- Ga2Au5Ag [I4/mmm, no. 139]: SOGGA ΔHf -0.1 eV atom⁻¹
- PtBaP2 [P2/m, no. 10]: r²SCAN ΔHf -1.1 eV atom⁻¹
- NiBa2Si3 [Pmm2, no. 25]: LDA ΔHf -0.5 eV atom⁻¹
- Ta2ZrMoP4 [Pmm2]: rMS-RPBEl (remark: doubtful: it includes the strain energy of another functional's geometry) ΔHf -0.9 eV atom⁻¹
- Ca3Sr2Rb [P4/mmm, no. 123]: HSE (remark: doubtful: it includes the strain energy of another functional's geometry) ΔHf 0.1 eV atom⁻¹
- Pd2Ga2Al [P-3m1]: r²SCAN ΔHf -0.6 eV atom⁻¹
- Y4Ge2N [I4/mmm, no. 139]: optB86b-vdW ΔHf -1.1 eV atom⁻¹
- Ca2CoNi2 [C2/m]: PET-OMat-S (machine-learned potential) (remark: not the ground state) ΔHf -0.1 eV atom⁻¹
- Sc3Cd3P3SeS2 [Cm, no. 8]: r²SCAN ΔHf -1.0 eV atom⁻¹
- Mo3Ti3C4N2 [P4mm, no. 99]: r²SCAN ΔHf -0.7 eV atom⁻¹
- BaAl2O4 (barium aluminate) [C2, no. 5]: SevenNet-0 (machine-learned potential) ΔHf -3.1 eV atom⁻¹; vs lab value: BaAl2O4 (P63): formation enthalpy -2327.6 kJ/mol (298 K)
- AgLaSb [P-6m2, no. 187]: r²SCAN ΔHf -0.8 eV atom⁻¹
- La2CP3 [Imm2, no. 44]: AM05 (remark: doubtful: it includes the strain energy of another functional's geometry) ΔHf -0.7 eV atom⁻¹
- Pt8Zr [I4/mmm, no. 139]: AM05 (remark: doubtful: it includes the strain energy of another functional's geometry) ΔHf -0.5 eV atom⁻¹
- Ba2InAuAs2 [P-6m2]: HSE ΔHf -0.8 eV atom⁻¹
- WCrCl2F4 [C2/m, no. 12]: r²SCAN (remark: doubtful: it includes the strain energy of another functional's geometry) ΔHf -2.1 eV atom⁻¹
- Al2Cu2RhPtTi2 [P-4m2, no. 115]: SevenNet-0 (machine-learned potential) (remark: doubtful: it relaxed to a cell whose proportions differ from the given one's by over 8%) ΔHf -0.7 eV atom⁻¹
- SnAuSr [P63/mmc, no. 194]: OFR2 ΔHf -0.7 eV atom⁻¹
- GaAu3La2 [Pmm2, no. 25]: OFR2 ΔHf -0.9 eV atom⁻¹
- In4NAs2Sb [I-4, no. 82]: BEEF-vdW ΔHf 0.0 eV atom⁻¹
- Al5N2As3 [R3m, no. 160]: GGA-PBEsol ΔHf -0.4 eV atom⁻¹
- AlRh2Li [Fm-3m, no. 225]: RPA@r2SCAN ΔHf -0.6 eV atom⁻¹
- PtAgRuTi [Pmmm, no. 47]: GGA-PBEsol ΔHf -0.3 eV atom⁻¹
- LiGeTaO5 [C2/c]: MACE-MPA-0 (machine-learned potential) ΔHf -2.5 eV atom⁻¹